DFT results

SevenNet-l3i5 (machine-learned potential) predicts that the titanium zirconium molybdenum telluride Ti2ZrMoTe8 (space group P2/m) (remark: doubtful: it includes the strain energy of another functional's geometry) has a formation energy of -0.61 eV/atom.
GAM predicts that A15 Cr3Ru has a formation energy of 0.25 eV/atom.
DFT-PBEsol gives SrCa3Au4 (space group P3m1) a formation energy of -0.54 eV/atom.
BLYP predicts that Sr2Sn2Bi intermetallic (space group Cmmm) has a formation energy of -0.62 eV/atom.
DFT-PBEsol predicts that magnesium gallium selenide (space group P-42m) has a formation energy of -0.74 eV/atom.
DFT-r2SCAN gives Cu4In3Bi intermetallic (space group C2/c) a formation energy of 0.03 eV/atom.
DFT-HSE06 gives the sodium copper lanthanum antimonide NaCu2LaSb2 (space group P-3m1) (remark: doubtful: it includes the strain energy of another functional's geometry) a formation energy of -0.71 eV/atom.
MS2 gives AgAuGa8 intermetallic (space group C222) (remark: doubtful: it includes the strain energy of another functional's geometry) a formation energy of -0.05 eV/atom.